Calculated properties

r2SCAN+rVV10 predicts that a bilayer of HfSSe (Se-Hf-S from the bottom) on GaSe midway between AbbA BcA and AbbA CaB stacking (sites lettered from the bottom, anions in capitals, strained to a common lattice) (remark: not checked against measurements) has an energy difference from the AbbA BcA-stacked bilayer of 18.31 meV per unit cell, an interlayer distance between facing atomic planes of 3.354 Å and an electrostatic potential of the top vacuum region relative to the bottom one of 28.9 mV.